Calculated properties

crystal	system	functional	remark	result
F on O's site in amorphous In-Ga-Zn oxide (In:Ga:Zn = 4:2:3)	at an O site originally bonded to Zn at 1.94 Å, In at 2.12 Å, In at 2.24 Å, In at 2.28 Å	HSE06	a learned potential made the glass; not checked against measurements; one site in one model	(+/−) transition level below the conduction band -0.46 eV
amorphous phase of Ta₂O₅	one H2O molecule, at the minimum-energy site of one simulation cell, centre 2.19 Å from the closest atom of the guest-free glass, closest contact H···O = 2.04 Å	PBE0-D3(BJ) on r2SCAN+rVV10 geometries	not checked against measurements; a learned potential made the glass; for the intact gas, which may also react with the glass	solution energy E_sol (gas-phase reference, negative = bound) -0.66 eV